rev-vdW-DF2 predicts that CH2CHCC adsorbed on Si/Ti-terminated C54-TiSi2(131) (axes a < b < c) (remark: this method missed its lab check) has a formation energy with CH4(g) and H2(g) as reference states of 3.91 eV.
DFT (r2SCAN) predicts that Co interstitial in a-In2O3 (charge state +3, ground-state site in each structural model, averaged over models) (remark: a learned potential made the glass) has a Bader charge of Co of 1.44 e and a net spin moment of 2 Bohr magnetons.
DFT (r2SCAN) gives an O atom (bonded to 1 In, 1 Ga and 1 Zn; 3.94 Å from the defect) at interstitial H (charge -1; as a hydroxyl; nearest metals In at 2.6 Å, In at 2.6 Å, Ga at 2.7 Å, Ga at 2.8 Å and Ga at 3.0 Å) in amorphous In-Ga-Zn-O (In:Ga:Zn = 1:2:1) (remark: such values missed their lab check; a learned potential made the glass; metals trap two of the electrons, and in HSE06 such forms are almost never as stable as charge +1; includes a lasting rearrangement of the glass) a nuclear quadrupole coupling constant C_Q of ¹⁷O of -4.65 MHz and a η (EFG) of 0.63.
hybrid DFT (HSE06) predicts that a substitutional Ca impurity at the Al site paired with a substitutional Mg impurity at the Al site in alpha-alumina [R-3c] (ground-state structure at each charge state q) (remark: not checked against measurements) has a (0/-1) defect level above the top of the valence band of 1.27 eV, a pressure coefficient of the (0/-1) charge transition level with respect to the valence band edge of -10 meV/GPa and a pressure coefficient of the depth of the (0/-1) charge transition level below the conduction band edge of 62 meV/GPa.
DFT (r2SCAN) gives a substitutional Nb impurity at the W site paired with a missing S atom in 2H-tungsten disulfide [P6_3/mmc] (2H polytype, at the measured lattice, charge -1, atom: W with 5 S at 2.37 to 2.40 Å and 1 Nb at 3.05 Å, 2.4 Å from the defect) a ground-state Bader charge of W of 1.07 e and a W Bader charge variation ΔQ with respect to the perfect lattice of -0.29 e.
LAK on r²SCAN geometries predicts that cubic ZnS (F-43m) with Br at 3.12% of the S positions and a dopant density of 8.0 × 10²⁰ /cm³ (periodic neutral impurities, r2SCAN lattice of the undoped host, spin-orbit coupling neglected) (remark: not checked against measurements) has a dopant-induced VB edge shift (host-core reference) of -0.051 eV, an unfolded spectral weight of the valence band maximum of 97 %, a Br-projected weight of the valence-band edge of 0.9 %, a conduction-band shift ΔE_c relative to the undoped crystal, aligned at the host cores of -0.056 eV, an unfolded spectral weight of the conduction band minimum of 99 % and a Br share of the CB edge of 1.2 %.
r²SCAN+rVV10 predicts that Ta/N co-substituted polar orthorhombic Hf0.5Zr0.5O2, Ta at 12.5% of the cation sublattice and N at 6.25% of the anion sublattice (stress-free, one Hf14Zr14Ta4O60N4 SQS, monodomain, 1 = long axis, 3 = polarization direction with fluorite as the nonpolar reference) (remark: not checked against measurements) has a stiffness coefficient C11 of 397 GPa, a stiffness coefficient C22 of 414 GPa, a stiffness coefficient C33 of 410 GPa, a stiffness coefficient C23 of 138 GPa, a stiffness coefficient C13 of 117 GPa and a stiffness coefficient C12 of 150 GPa.
r²SCAN ΔSCF on HSE06+D3(BJ) geometries gives an S atom (bonded to 3 Mo at 2.38 to 2.40 Å; 2.2 Å from the defect's centre; 1.6 Å into the monolayer MoS2 from the interface) at an S vacancy with added 2 F (charge 0; 0.8 Å into the monolayer MoS2 from the interface) in a stack of single-layer MoS2 with an amorphous SiO2 overlayer (remark: atoms' shifts narrowly missed their lab check; one small model of the interface) a S 2p CLS referenced to the mean line inside the monolayer MoS2 without the defect of 0.06 eV.